First-principles data

Ru2PdPt9 (space group P4/mmm, tetragonal) by r²SCAN => electronic density of states at the Fermi level N(EF) 1.22 per eV per atom
NaCu3F7 (space group C2/c, monoclinic) by r²SCAN => effective electron mass at 16° to the [10−1] direction 2.4 m₀, effective electron mass at 19° to the [101] direction 20 m₀, electron m* (∥ b) 20 m₀
Ta2Ni9Zn (space group P4/mmm, tetragonal) by r²SCAN => small-sphere absorption in water over the 400–700 nm range 9.1 μm²/μm³, small-sphere absorption in water over the 700–1350 nm range 2.3 μm²/μm³
Li2MgPd2ZnGa2 (space group P-4m2) by r²SCAN => ε′(633 nm) -11, imaginary part of the dielectric constant at a wavelength of 633 nm 3.8